Simulation summary

formula  symmetry  case  functional  remark  result
SnGeTe3Se  -  sheet  PBEsol  -  formation energy from the elements 0.00 eV/atom
PbSiGe2  Pmn21  (100) surface, 4.2 Å film  PBE  -  electron affinity χ 3.94 eV
Ti2NbTa2C5  R3m  -  revTPSS  -  electronic DOS in a window of about ±0.4 eV centered on the Fermi energy 0.296 states/eV per atom
tetragonal Ga2S2Te  I4_1md  neutral Ga vacancy, 30-atom cell, from the pure elements  vdW-DF-cx  doubtful: it includes the strain energy of another functional's geometry  E_form 2.94 eV
Mg3CdO4  P-43m  -  PBEsol  -  mass per unit volume 4.013 g/cm³; average nearest-neighbor distance ⟨d_NN⟩ 2.011 Å; lattice parameter a 4.690 Å; mean interatomic distance between cadmium and its 4 nearest neighbouring atoms 2.175 Å; mean interatomic distance between magnesium and its 4 nearest neighbouring atoms 1.987 Å
(010)-oriented orthorhombic NbW3 surface  Cmmm  4.5 Å film  PBEsol  -  surface energy σ 3.24 J m⁻²
6R-TaSe2  R3m  sheet, 1 layer  PBE+D3(BJ)  -  formation energy from the elements -0.66 eV/atom
(001)-oriented monoclinic RhNi2Al3 surface  C2/m  12.4 Å film  PBE  -  calculated E_g 0.00 eV